Simulation summary

BiRhO3 in Pnma, (001) surface, 5.3 Å film / GGA-PBEsol / theoretical smallest direct gap 0.279 eV
ordered Na0.5Li0.5RuO3 in C2 / HSE06 hybrid DFT (remark: doubtful: it includes the strain energy of another functional's geometry) / formation enthalpy -1.11 eV per atom
CdInGaSe2Te2 in C2 / LC-ωPBE+SOC / theoretical max. energy gap near E_F 5.893 eV / theoretical E_gap (HOMO-LUMO) 5.893 eV
ordered ZnSn0.5Si0.5N2 in I-4, neutral Sn-on-Zn antisite defect (Sn_Zn) (site 1 of 2), 40-atom cell, from the pure elements / r2SCAN meta-GGA / E_f 3.89 eV
Ca-Ru-Ga compound CaRu2Ga3 in Cmcm, Au atom occupying a Ru lattice site (Au_Ru), 1 in 8 / MS-B86bl (remark: doubtful: it includes the strain energy of another functional's geometry) / substitution energy -0.42 eV
NaSrBO3 in P21/c, neutral Sr monovacancy (V_Sr), 48-atom cell, from the pure elements / MACE-MPA-0 (machine-learned potential) / E_f 6.67 eV
manganese tantalum oxide Mn2Ta2O7 in C2/m, vanadium atom occupying a Ta lattice site, 1 in 6 / HSE06 hybrid DFT (remark: not the ground state) / substitution energy 1.46 eV
Sr-Cu compound Sr5Cu3 in Fmmm, neutral Cu monovacancy (V_Cu) (8-fold site), 32-atom cell / HSE06 hybrid DFT / density of states within about 0.4 eV of the Fermi energy 0.608 states/eV per atom
Hg4Sr3ZnO8 in R-3m / GGA-PBEsol / electron effective mass 0.56 mₑ
yttrium palladium zinc silicide Y3PdZn3Si2 in P-62m, (10-10) face, 17.6 Å film / HSE06 hybrid DFT / density of states within about 0.2 eV of the Fermi energy 0.319 states/eV per atom
Sc4Pd2AuGa in R-3m / GGA-PBEsol / elastic stiffness coefficient c33 173.5 GPa / elastic stiffness coefficient c44 36.11 GPa / ν_VRH 0.345 / polycrystalline longitudinal sound velocity 4.645 km/s / transverse elastic wave velocity in the polycrystal 2.261 km/s / Debye temperature derived from elastic moduli 288.2 K
MnP-type PdSi (110) in Pnma, 7.3 Å film / r2SCAN meta-GGA / surface energy γ 1.41 J/m²
Hf-Au-Al compound HfAuAl in P-6m2, (11-20) face, 11.0 Å film / LDA+SOC / density of states within about 0.2 eV of the Fermi energy 0.787 states/eV per atom
Cu2NiAsS4 in I-42m / HSE06 hybrid DFT / theoretical E_g 0.00 eV
calcium tin phosphide Ca4SnP in P4/mmm, neutral P monovacancy (V_P), 24-atom cell / r2SCAN meta-GGA / density of states within about 0.4 eV of the Fermi energy 0.419 states/eV per atom
ordered In0.125Ga0.25Al0.625N in C222, neutral H in an interstitial position (H_i), 32-atom cell / GGA-PBEsol / R(589 nm) 12.32 % / n(589 nm) 2.078 / optical constant k at λ = 589 nm 0.081 / n(193 nm) 2.699 / optical constant k at λ = 193 nm 1.367
CsKSiH6 (110) in F-43m, 5.7 Å film / GGA-PBEsol / surface energy γ 0.16 J/m²
magnesium platinum boride Mg2Pt6B in Fm-3m / GGA-PBEsol / formation enthalpy -0.66 eV per atom
Hf-Rh-Zn compound Hf4RhZn in P4/mmm, Ti atom occupying a Hf lattice site (Ti_Hf) (13-fold site), 1 in 16 / r2SCAN+D3(BJ) / density of states within about 0.4 eV of the Fermi energy 0.602 states/eV per atom
LiBi3O4At2 in C2 / MS-PBEl / theoretical max. energy gap near E_F 1.211 eV / theoretical E_gap (HOMO-LUMO) 1.211 eV
ordered CdS0.2Se0.8 (100) in I-4m2, 8.5 Å film / HSE06 hybrid DFT / average nearest-neighbor distance 2.572 angstrom / film thickness t from the outermost nuclear positions 6.976 angstrom / minimum nearest-neighbour distance 2.484 angstrom
chalcopyrite ZnGeP2 in I-42d / DFT-LDA / formation enthalpy -0.23 eV per atom; vs lab value: formation enthalpy = -96.7 kJ/mol
RhAsS in Pmn21, (100) surface, 9.1 Å film / HSE06 hybrid DFT / theoretical E_g 0.00 eV; vs lab value: bulk RhAsS (phase not stated): band gap = 1.2 eV
Mg-Sc-Ti-Co compound MgScTi4Co6 in I4/mmm / MACE-MPA-0 (machine-learned potential) / V/N 13.6 Å³ per atom